Simulation summary

Formula	Symmetry	Case	Functional	Result
Ga5AlP6	C222, no. 21	-	r2SCAN meta-GGA	lowest optical phonon at the zone centre (negative if imaginary) 103.4 cm⁻¹; mean lattice thermal conductivity at 300 K 57.29 W/(m K); mean lattice thermal conductivity at 300 K with a single isotope of each element 59.29 W/(m K)
ZrSSe	Pmn2_1, no. 31	constrained to the TiSSe lattice	rVV10	lowest optical phonon at the zone centre (negative if imaginary) 24.42 cm⁻¹
ZnLi3	Pm-3m, no. 221	-	HSEsol	lowest optical phonon at the zone centre (negative if imaginary) 182.2 cm⁻¹
MgLaIrGe2	I-4m2, no. 119	-	HSE03	lowest optical phonon at the zone centre (negative if imaginary) 89.94 cm⁻¹
LaAl2Si2	P-3m1, no. 164	+3% (0001) biaxial strain	DFT (PBEsol)	lowest optical phonon at the zone centre (negative if imaginary) 126.7 cm⁻¹
boron nitride	P-6m2, no. 187	under uniaxial strain of -1.5% in the [1-100] direction	rev-vdW-DF2	lowest optical phonon at the zone centre (negative if imaginary) 51.80 cm⁻¹
MgHg4SeTe4	R3m, no. 160	-	PET-OMAD-S (machine-learned potential)	lowest optical phonon at the zone centre (negative if imaginary) 13.37 cm⁻¹
ZnNi2Cu3	P6/mmm	-	DFT (PBEsol)	lowest optical phonon at the zone centre (negative if imaginary) -102.2 cm⁻¹
Tl2SnCd2Te4	C2/m, no. 12	constrained to the Tl2SnZn2Te4 lattice	PET-OMAD-S (machine-learned potential)	lowest optical phonon at the zone centre (negative if imaginary) 34.24 cm⁻¹
CsNaHgSe2	I-4m2, no. 119	-	DFT (PBEsol)	lowest optical phonon at the zone centre (negative if imaginary) 43.00 cm⁻¹
copper indium oxide	R-3m, no. 166	constrained to the CuTlO2 lattice	HISS	lowest optical phonon at the zone centre (negative if imaginary) 125.0 cm⁻¹
ordered Ba0.8Sr0.2Te	R-3m, no. 166	under uniaxial strain of +3.6% in the [0001] direction	DFT (PBEsol)	lowest optical phonon at the zone centre (negative if imaginary) 34.21 cm⁻¹
CaAu2P4	I4/mmm	-	DFT (PBEsol)	lowest optical phonon at the zone centre (negative if imaginary) -66.95 cm⁻¹
AgCuCdGeS4	I-4, no. 82	-	PET-MAD-S 1.6+D3(BJ) (machine-learned potential)	lowest optical phonon at the zone centre (negative if imaginary) 39.92 cm⁻¹; mean lattice thermal conductivity at 300 K 1.064 W/(m K); lattice thermal conductivity across the c axis at 300 K 1.165 W/(m K); lattice thermal conductivity along the c axis at 300 K 0.863 W/(m K); mean lattice thermal conductivity at 300 K with a single isotope of each element 1.069 W/(m K)
VTaNbIr	F-43m, no. 216	constrained to the TiTaNbIr lattice	r2SCAN meta-GGA	lowest optical phonon at the zone centre (negative if imaginary) 137.1 cm⁻¹
Y6WO12	R-3, no. 148	+3% (11-20) biaxial strain	DFT (PBEsol)	lowest optical phonon at the zone centre (negative if imaginary) 97.18 cm⁻¹; mean electronic relative permittivity 4.570; long-wavelength refractive index (mean over directions) 2.138
C3GeSi10	R3m, no. 160	-	MACE-MPA-0 (machine-learned potential)	lowest optical phonon at the zone centre (negative if imaginary) 50.77 cm⁻¹
beryllium telluride	P4_2/mnm, no. 136	-	r2SCAN meta-GGA	lowest optical phonon at the zone centre (negative if imaginary) 24.42 cm⁻¹
Cu2CdSiSSe3	Cm, no. 8	[100] axis strained by +1.6%, remaining dimensions unchanged	DFT (PBEsol)	lowest optical phonon at the zone centre (negative if imaginary) 47.62 cm⁻¹
ScInSSe	R3m, no. 160	-	SevenNet-0 (machine-learned potential)	lowest optical phonon at the zone centre (negative if imaginary) 43.40 cm⁻¹
Ge11Si5	P3m1	-	DFT (PBEsol)	lowest optical phonon at the zone centre (negative if imaginary) 33.61 cm⁻¹; mean lattice thermal conductivity at 300 K 29.63 W/(m K); lattice thermal conductivity across the c axis at 300 K 35.32 W/(m K); lattice thermal conductivity along the c axis at 300 K 18.25 W/(m K); mean lattice thermal conductivity at 300 K with a single isotope of each element 32.49 W/(m K)
copper trifluoride	P6_322, no. 182	-3% (10-10) biaxial strain	DFT (PBEsol)	lowest optical phonon at the zone centre (negative if imaginary) 159.4 cm⁻¹
YScC	P2/m, no. 10	-	HISS+SOC	lowest optical phonon at the zone centre (negative if imaginary) 123.0 cm⁻¹
MgAg6Al	P4/mmm, no. 123	-	DFT (PBEsol)	lowest optical phonon at the zone centre (negative if imaginary) 59.13 cm⁻¹; resistivity from phonons at 300 K (in the basal plane) 5.924 μΩ cm; resistivity from phonons at 300 K (along c) 4.830 μΩ cm; electron-phonon coupling constant λ 0.267; electrons' mean free path at 300 K 19.01 nm
Y3InN	Pm-3m, no. 221	constrained to the Sc3InN lattice	DFT (PBEsol)	lowest optical phonon at the zone centre (negative if imaginary) 157.6 cm⁻¹
Y3GaO	Pm-3m, no. 221	-	HSE06 hybrid DFT	lowest optical phonon at the zone centre (negative if imaginary) 105.2 cm⁻¹
Li6S2Se	I4/mmm, no. 139	+1.5% (001) biaxial strain	DFT (PBEsol)	lowest optical phonon at the zone centre (negative if imaginary) 116.0 cm⁻¹; mean electronic relative permittivity 4.103; long-wavelength refractive index (mean over directions) 2.026; birefringence (extraordinary less ordinary index) -0.004
MgTl2Se4	R-3m, no. 166	constrained to the MgIn2Se4 lattice	rVV10	lowest optical phonon at the zone centre (negative if imaginary) 19.06 cm⁻¹
ordered Mg0.25Cd0.75Te	Pmm2, no. 25	shear strain of +2.4% between the [001] and [010] directions	DFT (PBEsol)	lowest optical phonon at the zone centre (negative if imaginary) 32.48 cm⁻¹
silicon(IV) oxide	P6_322, no. 182	[0001] axis strained by +2.4%, remaining dimensions unchanged	AM05	lowest optical phonon at the zone centre (negative if imaginary) 25.28 cm⁻¹
AgAuO2	Pmmm, no. 47	-	MACE-MPA-0 (machine-learned potential)	lowest optical phonon at the zone centre (negative if imaginary) 74.57 cm⁻¹
bismuth oxyselenide	I4/mmm, no. 139	shear strain of +1.5% between the [001] and [110] directions	PET-MAD-S 1.6 (machine-learned potential)	lowest optical phonon at the zone centre (negative if imaginary) 40.77 cm⁻¹